Calculations on the reaction [C3H4F3S]* + Ru(tmm)(CO)3 → [C3H4F3S]Ru(tmm)(CO)2* + CO (Ru(tmm)(CO)3 = tricarbonyl(trimethylenemethane)ruthenium) at a full inhibitor layer of CF3C2H4SH (bound by CF3C2H4SH → C3H4SF3* + ½ H2; 5.7 per nm²), less one molecule per cell, on bare Ru(0001) slab (in-plane cell area 1.57 nm²) with r2SCAN+rVV10 (remark: not checked against measurements; other bonds change too; the reference layer relaxed to a lower form) yield a final-state energy with products adsorbed, relative to reactants at infinite separation of -0.56 eV. Calculations on the reaction [C2H5S]* + MoCl5 → Cl* + [C2H5S]MoCl4* at a full inhibitor layer of ethanethiol (bound by EtSH → C2H5S* + ½ H2; 5.0 per nm²) on clean TiN (100) facet (in-plane cell area 1.78 nm²) with optB88-vdW//r2SCAN+rVV10 (remark: not checked against measurements; other bonds change too) yield a reaction energy from the separated reactants to the separated products of -0.12 eV. Calculations on the reaction O-H* + HfCp(NMe2)3 → O-Hf(C5H5)(NMe2)2* + HNMe2 (HfCp(NMe2)3 = (cyclopentadienyl)tris(dimethylamido)hafnium) on 4H-SiC(0001), with one OH on each top Si atom (0.98 nm² cell) with r2SCAN+rVV10 (remark: not checked against measurements; on the hexagonally stacked one of this polytype's two terraces) yield a reaction energy from the separated reactants to the separated products of -0.86 eV and an energy of the separated products relative to the separated reactants, with surface annealing of -0.98 eV. With optB88-vdW//r2SCAN+rVV10, we obtain for the reaction O-[C6H11]* + HfCl4 → O-HfCl3* + [C6H11]Cl at a full inhibitor layer of 3-hexyne (bound by hexyne + H* → C6H11*; 2.7 per nm²), less one molecule per cell, on model native oxide of W: a-WO3, 4.1 OH nm⁻² (in-plane cell area 1.46 nm²) (remark: not checked against measurements; one patch of a glass that a learned potential made; other bonds change too) a final-state energy with products adsorbed, relative to reactants at infinite separation of -0.97 eV and a reaction energy from the separated reactants to the separated products of -0.17 eV. Calculations on the reaction N-H* + RuCp2 → N-Ru(C5H5)* + CpH (RuCp2 = bis(cyclopentadienyl)ruthenium) on Si(100)-(2×1), with one NH2 and one H on each dimer, and every NH2 on the same side of the row (1.18 nm² cell) with r2SCAN+rVV10 (remark: not checked against measurements) yield a final-state energy with products adsorbed, relative to reactants at infinite separation of 1.05 eV, a reaction energy from the separated reactants to the separated products of 2.58 eV, an energy of the separated products relative to the separated reactants, with surface annealing of 1.61 eV and an energy cost of desorbing the volatile by-product of 1.53 eV. With optB88-vdW//r2SCAN+rVV10, we obtain for the reaction MoO2Cl2 → MoOCl2* + O* on W(110) surface covered by half a monolayer of oxygen on triply coordinated sites in a (2×1) pattern (in-plane cell area 1.13 nm²) (remark: not checked against measurements; the path was followed in a higher electronic state) a final-state energy with products adsorbed, relative to reactants at infinite separation of -2.23 eV. Calculations on the reaction Ru(tmm)(CO)3 → RuC6H6O2* + CO* (Ru(tmm)(CO)3 = tricarbonyl(trimethylenemethane)ruthenium) at a full inhibitor layer of butanethiol (bound by BuSH → C4H9S* + ½ H2; 5.0 per nm²), less one molecule per cell, on Mo(110) surface covered by half a monolayer of oxygen on triply coordinated sites in a (2×1) pattern (in-plane cell area 1.82 nm²) with r2SCAN+rVV10 (remark: not checked against measurements; the reference layer relaxed to a lower form) yield a final-state energy with products adsorbed, relative to reactants at infinite separation of 0.48 eV. Calculations on the reaction Ru(EtCp)* + H2 → RuH* + EtCpH on hydroxylated monoclinic ZrO2(-111), with 4.5 bridging OH per nm², carrying the product of O-H* + Ru(EtCp)(NC4H4) → O-Ru(EtCp)* + pyrrole (in-plane cell area 1.33 nm²) with HSE06-D3(BJ)//r2SCAN+rVV10 (remark: not checked against measurements; the precursor's own reaction is doubtful) yield a reaction energy from the separated reactants to the separated products of 3.08 eV. Calculations on the reaction Mo(cht)(CO)2* + H2 → MoH(CO)2(cht·H)* on β-Si3N4(0001) with 6.0 OH and 6.0 NH per nm², carrying the product of Mo(cht)(CO)3 → Mo(cht)(CO)2* + CO (in-plane cell area 1.50 nm²) with rev-vdW-DF2//r2SCAN+rVV10 (remark: not checked against measurements; the precursor's own reaction is doubtful; the slab has a lower form) yield a final-state energy with products adsorbed, relative to reactants at infinite separation of 1.05 eV. Calculations on the reaction Ru(dmbd)(CO)3 → C9H9O3Ru* + H* (by C-H scission, on the surface's metal atoms; Ru(dmbd)(CO)3 = tricarbonyl(2,3-dimethylbutadiene)ruthenium) on clean distorted cubic-phase TaN(100) (in-plane cell area 1.54 nm²) with r2SCAN+rVV10 (remark: not checked against measurements; a structure isn't fully relaxed; other bonds change too; the ideal slab's distortion is peculiar to this cell) yield a final-state energy with products adsorbed, relative to reactants at infinite separation of -3.21 eV. With ωB97M-V//r2SCAN+rVV10, we obtain for the reaction Mo(cht)(CO)2* + H2 → Mo(cht)(CO)2(H2) (which leaves the surface) on amorphous HfO2 with 6.7 OH/nm² after Mo(cht)(CO)3 → Mo(cht)(CO)2* + CO (in-plane cell area 1.19 nm²) (remark: not checked against measurements; one patch of a glass that a learned potential made; the precursor's own reaction is doubtful; the reference surface relaxed to a lower form; the surface rearranged as it relaxed) a final-state energy with products adsorbed, relative to reactants at infinite separation of 0.11 eV, a reaction energy from the separated reactants to the separated products of 1.19 eV and an energy cost of desorbing the volatile by-product of 1.08 eV. Calculations on the reaction Hf(NMe2)4 → C8H23HfN4* + H* (by C-H scission; Hf(NMe2)4 = tetrakis(dimethylamido)hafnium) on bare RuO2(110) (1.18 nm² cell) with rev-vdW-DF2//r2SCAN+rVV10 (remark: not checked against measurements; its electronic state is in doubt; r2SCAN+rVV10's magnetism here may be an artefact) yield a final-state energy with products adsorbed, relative to reactants at infinite separation of -4.30 eV.